Calculated properties

Calculations on rhombohedral Cu2 Ni1 Sr1 (space group R3m, rhombohedral) with PET-OMat-S (machine-learned potential) yield a modulus of rigidity (Hill average) of 26.36 GPa, a Hill Young's modulus E_H of 68.95 GPa, an elastic stiffness c11 of 140.6 GPa, an elastic stiffness c12 of 57.38 GPa, an elastic stiffness c13 of 21.22 GPa and an elastic stiffness c33 of 85.98 GPa.
Calculations on Ru2SiGe (space group Fm-3m) (1 + 1 superlattice) with PET-MAD-S 1.6 (machine-learned potential) yield a modulus of rigidity (Hill average) of 120.6 GPa, a Hill Young's modulus E_H of 305.1 GPa, a Poisson's ratio (Voigt–Reuss–Hill average) of 0.265, an isotropic aggregate V_P of 6.244 km s⁻¹, a v_t (polycrystal) of 3.529 km s⁻¹ and a θ_D from the mean sound velocity of 497.2 K.
Calculations on Ti2Pd2SiGe (space group Pmc21) (4 + 4 superlattice) with GGA-PBEsol yield a modulus of rigidity (Hill average) of 85.76 GPa, a Hill Young's modulus E_H of 221.2 GPa, a Poisson's ratio (Voigt–Reuss–Hill average) of 0.290, an isotropic aggregate V_P of 6.152 km s⁻¹, a v_t (polycrystal) of 3.348 km s⁻¹ and a θ_D from the mean sound velocity of 452.8 K.
Calculations on rhombohedral Au1 Cd1 Cu2 Sc4 (space group R-3m, rhombohedral) with SevenNet-0 (machine-learned potential) yield a modulus of rigidity (Hill average) of 11.93 GPa, a Hill Young's modulus E_H of 34.18 GPa, an elastic stiffness c11 of 106.9 GPa, an elastic stiffness c12 of 82.01 GPa, an elastic stiffness c13 of 69.90 GPa and an elastic stiffness c33 of 109.8 GPa.
With MACE-MPA-0 (machine-learned potential), we obtain for orthorhombic Fe2 Ni2 Ta1 Zn1 (space group Imm2, orthorhombic) (superlattice, 1/1 stacking) a modulus of rigidity (Hill average) of 79.28 GPa, a Hill Young's modulus E_H of 208.8 GPa, a highest zone-center phonon frequency of the computed cell of 363.0 1/cm, a Poisson's ratio (Voigt–Reuss–Hill average) of 0.317, an isotropic aggregate V_P of 5.349 km s⁻¹ and a v_t (polycrystal) of 2.768 km s⁻¹.
With PET-OMat-S (machine-learned potential), we obtain for tetragonal Al2 Nb1 Ti1 (space group P4/mmm, tetragonal) (superlattice, 1/1 stacking) a modulus of rigidity (Hill average) of 57.37 GPa, a Hill Young's modulus E_H of 149.2 GPa, an elastic stiffness c11 of 246.1 GPa, an elastic stiffness c12 of 46.42 GPa, an elastic stiffness c13 of 94.00 GPa and an elastic stiffness c33 of 162.5 GPa.
Calculations on tetragonal Ga1 Pd2 Si1 Sr1 (space group P4/nmm, tetragonal) with SevenNet-0 (machine-learned potential) yield a modulus of rigidity (Hill average) of 18.85 GPa, a Hill Young's modulus E_H of 52.65 GPa, an elastic stiffness c11 of 107.6 GPa, an elastic stiffness c12 of 62.24 GPa, an elastic stiffness c13 of 79.30 GPa and an elastic stiffness c33 of 114.4 GPa.
With SevenNet-l3i5 (machine-learned potential), we obtain for Hf2ZrTiN2 (space group Pm) (1 + 1 superlattice) a modulus of rigidity (Hill average) of 58.51 GPa, a Hill Young's modulus E_H of 157.8 GPa, a highest zone-center phonon frequency of the computed cell of 469.1 1/cm, a Poisson's ratio (Voigt–Reuss–Hill average) of 0.348, an isotropic aggregate V_P of 5.114 km s⁻¹ and a v_t (polycrystal) of 2.469 km s⁻¹.